DD-RSH-CAM gives K_{Ga} in CuAu-ordered Ga0.5Al0.5As (ordered alloy) (remark: this charge state isn't settled) a nearest-neighbour K–As distance, charge state -2 of 2.90 Å and a distance of the K atom from the lattice site, charge -2 of 0.87 Å.